First-principles data

r2SCAN gives ScRhNi2 (P4/mmm, No. 123) (on the lattice of ScRhPt2) a density of electronic states g(E) within roughly 0.2 eV on either side of the Fermi level of 0.736 states/eV per atom, an average Fermi velocity of 3.336 10⁵ m/s, a spin polarisation near the Fermi level of -51.21 % and a highest spin magnetic moment among all atomic sites of 0.621 μ_B.
MACE-MPA-0 (machine-learned potential) gives Hf3V2In (Cmmm) a bulk modulus K of 101 GPa.
PBEsol gives MnRhPtSn (F-43m, No. 216) a lowest optical phonon frequency at Γ (imaginary shown as negative) of 82.78 1/cm.
optB86b-vdW gives LaPd2Al (R-3m, No. 166) an average volume per atom of 20.6 Å^3/atom.
LDA gives AlVO4 (F-43m, No. 216) (-2% biaxial strain in the (001) plane) an average volume per atom of 20.4 Å^3/atom.
r2SCAN gives ZrAl2Ga (I4/mmm, No. 139) (on the lattice of ZrAl2Si) a density of electronic states g(E) within roughly 0.2 eV on either side of the Fermi level of 0.271 states/eV per atom and an average Fermi velocity of 7.536 10⁵ m/s.
PET-MAD-S 1.6 (machine-learned potential) gives Ruddlesden-Popper Ba2SnO4 (+4.5% uniaxial strain along [100]) a lattice thermal conductivity (κ_xx + κ_yy + κ_zz)/3 at 300 K of 4.596 W m-1 K-1, a phonon thermal conductivity perpendicular to the c-axis at 300 K of 4.846 W m-1 K-1, a lattice thermal conductivity in the c direction at 300 K of 4.097 W m-1 K-1 and a Tr(κ_L)/3 at 300 K with zero isotopic mass variance of 4.616 W m-1 K-1.
PET-MAD-S 1.6+D3(BJ) (machine-learned potential) gives ordered In0.75Ga0.25Se0.75S0.25 (Cm, No. 8) (remark: without LO-TO splitting) a highest phonon wavenumber at q = 0 (without LO–TO splitting) of 291 1/cm.